Calculations on the (010) Ga2GeSiO7 surface in Cm, monoclinic (12.4-Å-thick slab) with DFT (PBEsol) yield a valence band maximum below the vacuum level of 7.66 eV.